When Al₆SnAu in P4/nmm, No. 129 (2/2 SL) is calculated with DFT-r2SCAN, the formation energy from the elements is 0.07 eV per atom. We ran PET-OMat-S (machine-learned potential) on PtNiSiGe in P2₁, No. 4 (2/2 SL) and found that its formation energy from the elements is -0.45 eV per atom. When Mo₂TiVSi₄ in Pmm2, No. 25 is calculated with DFT-PBE (remark: doubtful: it includes the strain energy of another functional's geometry), the formation energy from the elements is -0.31 eV per atom. When a 2D sheet of SnS₂ is calculated with MACE-MPA-0+D3(BJ) (machine-learned potential), the formation energy from the elements is -0.46 eV per atom. When Ti₂MoWC₂ in P3m1, No. 156 (2/2 SL) is calculated with BLYP (remark: doubtful: it includes the strain energy of another functional's geometry), the formation energy from the elements is -0.50 eV per atom. When a 2D sheet of IrO₂ is calculated with r2SCAN+D3(BJ), the formation energy from the elements is -0.55 eV per atom. We ran DFT (LDA) on HfZrS2Se2 in Pm (remark: doubtful: it includes the strain energy of another functional's geometry) and found that its formation energy from the elements is -1.51 eV per atom. When AlBSb2 in P-4m2 is calculated with DFT-PBEsol, the formation energy from the elements is 0.31 eV per atom.